According to DFT-r2SCAN, BaZnSnSe$_{4}$ (space group No. 40) has an atomic volume of 31 Å³ per atom. According to r2SCAN+U+rVV10, Mn$_{3}$Si$_{6}$O$_{16}$ (space group No. 2) has an atomic volume of 12 Å³ per atom. At the r2SCAN+D4 level, ZrI$_{2}$Br (space group No. 12) shows an atomic volume of 36 Å³ per atom. According to DFT-r2SCAN, ErHfZnSi$_{2}$ (space group No. 59) has an atomic volume of 18 Å³ per atom. According to r2SCAN+U, Ca4NiO5 (space group Pmmn) has an atomic volume of 13 Å³ per atom. At the DFT-r2SCAN level, ZrWN$_{2}$ (space group No. 62) shows an atomic volume of 11 Å³ per atom. According to DFT-r2SCAN, CaHfO (space group No. 59) (non-spin-polarized) has an atomic volume of 17 Å³ per atom. According to DFT-r2SCAN, Ba$_{2}$Sr$_{2}$Ca(BO$_{3}$)$_{3}$Cl (space group No. 20) has an atomic volume of 15 Å³ per atom. At the DFT-r2SCAN level, KBaAlO$_{3}$ (space group No. 9) shows an atomic volume of 16 Å³ per atom. According to DFT-r2SCAN, YPdPt$_{6}$Al$_{4}$ (space group No. 139) has an atomic volume of 15 Å³ per atom. According to r2SCAN+rVV10, Au$_{5}$Ge$_{2}$As$_{3}$ (space group No. 2) (non-spin-polarized) has an atomic volume of 21 Å³ per atom. According to r2SCAN+U, Mg$_{2}$Pd$_{3}$Ti$_{2}$O$_{12}$ (space group No. 10) has an atomic volume of 12 Å³ per atom.